DFT results

| crystal | space group | system | theory | remark | change in the relaxed work of separation per Pb atom (its segregation energy from the crystal to the new surface, negative if it embrittles) [eV] | relative change in the relaxed work of separation (from the pure crystal's) [%] |
|---|---|---|---|---|---|---|
| rhodium | Fm-3m, cubic | (111) cleavage through a layer of substitutional Pb on Rh sites, 4.0 Pb atoms/nm² (1 per 4 primitive surface cells), charge-neutral supercell, cleaved between atomic layers 2.19 Å apart | PBEsol on rescaled r²SCAN geometries | the same calculation in r2SCAN missed its lab check; may be of another magnetic state | -2.33 | -30.7 |